DFT results

When NbIr₂Rh (P4/mmm, no. 123) is calculated with HISS, the density of states within about 0.4 eV of the Fermi level is 0.261 states/eV per atom.

When Sc4O (C2/c) is calculated with optB88-vdW, the density of states within about 0.4 eV of the Fermi level is 1.420 states/eV per atom.

We ran vdW-DF2 on Co substituting for Sn in A15 Nb3Sn (Pm-3n) (1 in 8) and found that its density of states within about 0.4 eV of the Fermi level is 1.235 states/eV per atom.

We ran vdW-DF-cx on TaIr₂ (I4₁/amd, no. 141) and found that its density of states within about 0.4 eV of the Fermi level is 0.513 states/eV per atom.